First-principles data

| crystal | case | method | remark | result |
|---|---|---|---|---|
| (Ba, Zr) co-substituted perovskite CaTiO3 (6 Ba on Ca sites and 6 Zr on Ti sites per 8 formula units) | single quasirandom supercell with P1 symmetry at zero stress, pseudocubic axes a, b, c from shortest to longest | PBEsol on r²SCAN+rVV10 geometries | not checked against measurements | mean Born effective charge of Ca along a 2.57 e; mean Born effective charge of Ca along b 2.64 e; mean Born effective charge of Ca along c 2.46 e; mean Born effective charge of Ba along a 2.73 e; mean Born effective charge of Ba along b 2.72 e; mean Born effective charge of Ba along c 2.74 e |
| superlattice of alternating (110) layers of perovskite CaTiO3 and CaHfO3 | 1/1 cation monolayers per period, no external stress, P21/c phase, a ≤ b in pseudocubic notation | PBEsol on r²SCAN+rVV10 geometries | not checked against measurements | mean Born effective charge of Ca along a 2.48 e; mean Born effective charge of Ca along b 2.41 e; mean Born effective charge of Ca along c 2.43 e; mean Born effective charge of Hf along a 6.09 e; mean Born effective charge of Hf along b 6.20 e; mean Born effective charge of Hf along c 5.57 e |